Computed values

According to vdW-DF2, SrCp2 adsorbed on bare Cu(111) (coverage 1.14 per nm², intact) (remark: the same calculation in r2SCAN+rVV10 missed its lab check) has an adsorption energy (negative if bound) of -0.90 eV. According to r2SCAN+rVV10//rev-vdW-DF2, Mo(C6H6)2 adsorbed on Mo(110) precovered with 11.4 H per nm² (1.75 nm² cell) (remark: the same calculation in rev-vdW-DF2 missed its lab check on clean surfaces) has an adsorption energy (negative if bound) of -1.92 eV and a change in adsorption energy from the clean surface (positive if weaker) of 0.36 eV. According to RPBE//rev-vdW-DF2, adsorbed SiF3I on Si-terminated C54-TiSi2(111) (remark: the same calculation in rev-vdW-DF2 missed its lab check) has an adsorption energy (negative if bound) of 0.16 eV and a formation energy (against HF(g), SiH4(g), HI(g) and H2(g)) of -3.82 eV. According to CCSD(T)-corrected RPA+rSE//r2SCAN+rVV10, SiMe3Cl adsorbed on bare α-quartz SiO2(0001), closed by siloxane bridges (coverage 0.70 per nm², intact) (remark: not checked against measurements) has an adsorption energy (negative if bound) of -0.29 eV. At the RPBE-D3//r2SCAN+rVV10 level, N,N'-diisopropyl-N'',N''-dimethylguanidine adsorbed on hydroxylated α-Al2O3(0001), with 15.3 bridging OH per nm² (coverage 0.73 per nm², intact) (remark: not checked against measurements) shows an adsorption energy (negative if bound) of -1.06 eV. According to RPA@PBEsol//r2SCAN+rVV10, clean monoclinic HfO2(001) substrate after TiCl4 adsorption (coverage 0.95 per nm², intact) (remark: not checked against measurements; the surface is metastable, as it has a lower form; at best metastable, as a reacted form is lower in r2SCAN+rVV10) has an adsorption energy (negative if bound) of -2.79 eV. At the ωB97M-V//r2SCAN+rVV10 level, pyridine adsorbed on AlN(0001), with NH2 on three in four of the top Al atoms and NH3 on the rest (coverage 1.00 per nm², intact) (remark: not checked against measurements; the slab has an unscreened polarization field) shows an adsorption energy (negative if bound) of -0.60 eV. At the rev-vdW-DF2 level, TiF4/Ir(111), clean surface (coverage 0.98 per nm², intact) (remark: the same calculation in r2SCAN+rVV10 missed its lab check) shows an adsorption energy (negative if bound) of -0.09 eV. At the optB88-vdW//rev-vdW-DF2 level, CH3CHCH2 adsorbed on Rh(111) (remark: the same calculation in rev-vdW-DF2 missed its lab check) shows an adsorption energy (negative if bound) of -1.26 eV and a formation energy (against CH4(g) and H2(g)) of 1.54 eV. At the r2SCAN+rVV10 level, MoO2Cl2 on hydroxylated hexagonal La2O3(0001) at 10.0 OH nm⁻² (coverage 0.83 per nm², intact) (remark: not checked against measurements; partly dissociated, with a bond stretched by over 18%; one of several forms of this termination; the surface is metastable, as it has a lower form; a bond of the surface opens) shows an adsorption energy (negative if bound) of -3.17 eV. According to rev-vdW-DF2//r2SCAN+rVV10, SiCl2/Si(100)-(2×1)-Cl (one Cl bonded to each dimer atom) (coverage 0.85 per nm², intact) (remark: not checked against measurements; at best metastable, as a reacted form is lower in r2SCAN+rVV10) has an adsorption energy (negative if bound) of -0.25 eV. According to RPBE-D3//r2SCAN+rVV10, HF adsorption on fluorinated rutile-phase GeO2(110) (5.6 F_t and 5.6 F_br per nm²) (coverage 0.93 per nm², intact) (remark: not checked against measurements; depends on the slab's thickness) has an adsorption energy (negative if bound) of -0.22 eV. At the r2SCAN+rVV10 level, EtCOOH adsorbed on β-Si3N4(0001) with 6.0 F and 6.0 NH per nm² (coverage 0.67 per nm², intact) (remark: not checked against measurements) shows an adsorption energy (negative if bound) of -0.76 eV. At the rev-vdW-DF2 level, SiHCl3 adsorbed on Si-terminated CoSi2(111) precovered with 9.0 Cl per nm² (1.12 nm² cell) (remark: this method missed its lab check on clean surfaces; the surface itself rearranges; may include a further rebuilding of the surface) shows an adsorption energy (negative if bound) of -0.29 eV and a change in adsorption energy from the clean surface (positive if weaker) of 0.10 eV. At the rev-vdW-DF2 level, Ta(NtBu)(NEt2)3 adsorbed on Ru(0001), with a quarter layer of O in hcp hollows (2×2) (coverage 0.57 per nm², intact) (remark: not checked against measurements) shows an adsorption energy (negative if bound) of -1.96 eV. At the r2SCAN+rVV10//rev-vdW-DF2 level, atomic I adsorbed on Al-terminated θ-CuAl2(001) (remark: the same calculation in rev-vdW-DF2 missed its lab check) shows an adsorption energy (negative if bound) of -2.98 eV and a formation energy (against HI(g) and H2(g)) of -1.89 eV. At the RPBE//rev-vdW-DF2 level, Co(0001) with adsorbed N2O (remark: the same calculation in rev-vdW-DF2 missed its lab check; some starts fell apart, so it may be short-lived) shows an adsorption energy (negative if bound) of 0.28 eV and a formation energy (against NH3(g), H2O(g) and H2(g)) of 4.64 eV. At the rev-vdW-DF2//r2SCAN+rVV10 level, NH3 adsorbed on bare In0.5Ga0.5As(110) (coverage 0.69 per nm², intact) (remark: the same calculation in r2SCAN+rVV10 missed its lab check; the alloy is an ordered stand-in) shows an adsorption energy (negative if bound) of -1.09 eV. According to RPBE//rev-vdW-DF2, ScCl3 adsorbed on Al/Sc-terminated Al3Sc(111) precovered with 16.4 Al per nm² (1.16 nm² cell) (remark: the same calculation in rev-vdW-DF2 missed its lab check on clean surfaces; the surface itself rearranges) has an adsorption energy (negative if bound) of -1.74 eV and a change in adsorption energy from the clean surface (positive if weaker) of 0.08 eV. According to vdW-DF2, H(ads) on bare NiAl(110), atomic adsorption (coverage 1.08 per nm²) (remark: the same calculation in r2SCAN+rVV10 missed its lab check) has an adsorption energy (negative if bound) of -2.45 eV and an adsorption energy (against half a free H2 molecule) of 0.00 eV. At the RPBE-D3//r2SCAN+rVV10 level, RuCp2 adsorbed on a free sheet of graphene (coverage 0.77 per nm², intact) (remark: not checked against measurements) shows an adsorption energy (negative if bound) of -0.49 eV. At the RPBE-D3//r2SCAN+rVV10 level, aniline adsorbed on hydroxylated bixbyite In2O3(111), with 3.4 bridging OH per nm² (coverage 0.56 per nm², intact) (remark: not checked against measurements; a bond of the surface opens) shows an adsorption energy (negative if bound) of -1.22 eV. At the optB88-vdW//rev-vdW-DF2 level, RuO3 on the Al-terminated (100) surface of RuAl precovered with 16.7 O/nm² (1.07 nm² cell) (remark: the same calculation in rev-vdW-DF2 missed its lab check on clean surfaces; the surface itself rearranges; the layer rearranges into a lower form than its reference; an adsorbed state may be short-lived; the layer has a lower arrangement that the search missed) shows an adsorption energy (negative if bound) of -2.98 eV and a change in adsorption energy from the clean surface (positive if weaker) of 3.81 eV. According to rev-vdW-DF2, CF4 adsorbed on θ-TaN(0001), with a full layer of NH in the places of the next N (coverage 1.12 per nm², intact) (remark: not checked against measurements; an idealized termination) has an adsorption energy (negative if bound) of -0.15 eV.